First-principles data

According to optB88-vdW, Rb2AuCl in R-3m has an effective mass of electrons of 0.43 mₑ.
At the r2SCAN+SOC level, Cs4BeP2 in R-3m shows an effective mass of electrons of 0.38 mₑ.
At the LDA level, barium platinate (BaPtO3) in P63mc (remark: doubtful) shows an effective mass of electrons of 1.41 mₑ.
According to r²SCAN, Ba2SrPb2Nb4O15 in P3m1 (remark: doubtful) has an effective mass of electrons of 0.90 mₑ.